Simulation summary

[rev-vdW-DF2] Ti(CH3CH(CH3)O) adsorbed on Si-terminated C49-TiSi2(021) (axes a < c < b): shortest Ti–Si bond length between adsorbate and surface = 2.53 angstrom, nearest-neighbour distance from adsorbate Ti to surface Ti = 2.88 angstrom, adsorbate C–C bond length = 1.52 angstrom, intra-adsorbate Ti–O bond length = 1.78 angstrom, intra-adsorbate C–O bond length = 1.42 angstrom